{"formula": "Cu1 Nb1 Ni1 Ta1", "sg": "#99", "xc": "LDA", "density of states within about 0.2 eV of the Fermi level [states/eV per atom]": 0.613, "mean Fermi velocity [10⁵ m/s]": 3.278}